Simulation summary

Crystal & Symmetry & Case & Method & Remark & Substitution energy E_sub [eV] \\
\hline
Sc3Te4 & P-1 & P substituting for Te (4-fold site), 1 in 20 & PET-MAD-S 1.6 (machine-learned potential) & - & 0.05 \\
hafnium aluminum carbide (HfAlC2) & P4/mmm & point defect Sn_{Al}, sublattice concentration 1/8 & SCAN+rVV10 & doubtful: it includes the strain energy of another functional's geometry & 1.82 \\
intermetallic Ni2Ag2In5Bi & P3m1 & point defect Pb_{In} (6-fold site), sublattice concentration 1/15 & PBEsol & - & 0.57 \\
stannite Cu2ZnSiTe4 & I-42m & point defect Be_{Si}, sublattice concentration 1/5 & PET-OMat-S+D3(BJ) (machine-learned potential) & - & -0.44 \\
Li2AlBS4 & I-4 & point defect Ge_{B}, sublattice concentration 1/8 & r2SCAN & - & 1.57 \\
Ti2FePt2CuAl2 & P-4m2 & Ni substituting for Cu, 1 in 4 & BEEF-vdW & doubtful: it includes the strain energy of another functional's geometry & -0.46 \\
NiNbP2 & P63/mmc & W substituting for Nb, 1 in 8 & LDA & - & 0.96 \\
intermetallic La5Ag & P4/mmm & point defect Cu_{Ag}, sublattice concentration 1/4 & r2SCAN & - & 0.36 \\
intermetallic CaMgAl & P-62m & point defect Cd_{Al} (next to 6 Ca and 3 Mg), sublattice concentration 1/9 & r2SCAN & doubtful & -0.19 \\
niobium vanadium oxide (NbVO5) & Pnma & point defect In_{V}, sublattice concentration 1/4 & HSE06 & - & 8.72 \\
hafnium tin sulfide (HfSnS4) & P3m1 & point defect La_{Hf} (site 1 of 2), sublattice concentration 1/6 & vdW-DF-cx & doubtful: it includes the strain energy of another functional's geometry & 0.63 \\
Ba2TiRuO6 & I4/mmm & Sr substituting for Ba, 1 in 6 & PBEsol & - & -0.06 \\